Simulation summary

4H-carborundum (P6₃mc), (F_C–C_Si) defect complex, 4H polytype, charge +2, Cs symmetry, local vibrational mode: the highest of 3, mostly of atoms other than the defect's C and F, in a phonon gap by DFT (r2SCAN) -> fraction of the mode's kinetic energy on one C atom 1.57 Å from the defect C (largest among 3 such atoms) 0.34, mode kinetic energy fraction on the defect C 0.07, fraction of the mode's kinetic energy on a nearby C atom (larger contribution of 2 such atoms) 0.07, fractional contribution of a nearby carbon atom to the kinetic energy of the mode (lesser of 2 such contributions) 0.05, 2nd largest fractional contribution to the kinetic energy of the mode among the 3 carbon atoms 1.57 Å from the defect's carbon atom 0.03, fraction of the mode's kinetic energy on one C atom 1.57 Å from the defect C (3rd largest among 3 such atoms) 0.02
bare Ti(0001) substrate, ordered monolayer of the amine C12H27N (R-NH2 → RNH2*, R = dodecyl), areal density 4.49 nm⁻², 1-molecule supercell by optB88-vdW on rev-vdW-DF2 geometries (remark: not checked against measurements; r2SCAN+rVV10's magnetism here may be an artefact; without spin, though the layer may be magnetic) -> grafting energy per molecule from the vapour onto the ungrafted surface (favourable when negative) -2.45 eV
bare β-Mo2N(001), recoil ejection of Mo from the surface, Mo atom 0.43 Å below the topmost atom, with 2 Mo-N bonds to the surface, recoil along the outward surface normal, 1.44 nm² cell, 0 K by DFT (r2SCAN) (remark: not checked against measurements) -> ΔE for removal of neutral Mo to infinity (all atoms frozen) 7.59 eV
Q³ α-cristobalite SiO₂(101) surface (4.9 SiOH nm⁻²), band of the Si-O stretch of OH bonded to Si (mixed with the bend of OH bonded to Si; motion of the slab's own bonds; the lower in wavenumber of 2 such; one mode per cell) at the reacting site after the step O-SiMe3* + AlMe3 → O-AlMe2* + SiMe4 (earlier: SiMe3(NMe2) binds at O-H and loses NMe2 as HNMe2), cell covering 1.6 square nanometres by DFT-PBEsol (remark: the product may have lower forms) -> mean bond length ⟨r⟩ of the stretching bonds 1.652 Å